First-principles data

Formula	Space group	Theory	Remark	ΔH_mix relative to La₃Si₂ (P4/mbm) and Li₃Si₂ (P4/mbm) [meV atom⁻¹]
orthorhombic La₃Li₃Si₄	Amm2	GGA-PBEsol	doubtful: the cell and its end members may not have kept one structure	166.2